Calculated properties

compound & system & theory & remark & result \\
\hline
hydroxylated (101) face of α-cristobalite SiO$_2$ with 4.9 OH nm⁻² present as single silanols & band of the symmetric C-H stretch of CH3 bonded to Si (3 modes per cell) at the reacting site before the step O-SiMe3* + SiH2(NEt2)2 → O-SiH2(NEt2)* + SiMe3(NEt2) (earlier: SiMe3(NMe2) binds at O-H and loses NMe2 as HNMe2), cell area 1.6 nm² & PBEsol & not checked against measurements & I$_{IR}$ per cell (E ⊥ surface) 1.6 km/mol \\
O-covered Mo(110) (2×1, 0.5 ML, threefold hollows) & band of the twist of NH2 bonded to Mo and N (mixed with the rock of NH2 bonded to Mo and N; one mode per cell) at the reacting site after the step N2H4 → NHNH2* + H* (N2H4 dissociates at a bond to H), cell area 1.1 nm² & rev-vdW-DF2 & not checked against measurements; the product may have lower forms & I$_{IR}$ per cell (E ⊥ surface) 0.0 km/mol \\
β-Si$_3$N$_4$(10$\bar{1}$0) covered with NH$_2$ (4.5 nm⁻²) and NH (4.5 nm⁻²) & band of the Si-N stretch of NH2 bonded to Si (mixed with the motion of the slab's own bonds; one mode per cell) at the reacting site after the step N-H* + SiMe3(NMe2) → N-SiMe3* + HNMe2, cell area 1.3 nm² & rev-vdW-DF2 & not checked against measurements; the product may have lower forms & I$_{IR}$ per cell (E ⊥ surface) 9.4 km/mol \\
hydrogen-terminated silicon (100)-(2×1) with one hydrogen atom at each end of every dimer & band of the symmetric C-H stretch of CH3 bonded to C (one mode per cell) at the reacting site after the step Si-H* + Ru(EtCp)(dmpd) → Si-Ru(EtCp)* + Hdmpd (dmpd = 2,4-dimethylpentadienyl), cell area 1.2 nm² & PBEsol & not checked against measurements; the product may have lower forms; rough, from few k-points & IR intensity per cell summed over both in-plane directions 32 km/mol \\
amorphous InGaZnO$_4$ surface carrying 6.9 × 10¹⁴ OH/cm² & band of the O-H stretch of weakly hydrogen-bonded OH bonded to Ga (one mode per cell) at the reacting site before the step O-H* + SiH3(NiPr2) → O-SiH3* + HNiPr2, cell area 1.2 nm² & PBEsol & not checked against measurements; one small patch, and a learned potential made the glass & I$_{IR}$ per cell (E ⊥ surface) 0.0 km/mol \\
pristine Rh(111) & band of the antisymmetric C-H stretch of CH3 bonded to Al (2 modes per cell) at the reacting site before the step Cl* + AlMe2* → AlMe2Cl (earlier: AlMe2Cl monomer dissociates at its bond to Cl), cell area 1.0 nm² & PBEsol & not checked against measurements & I$_{IR}$ per cell (E ⊥ surface) 0.0 km/mol \\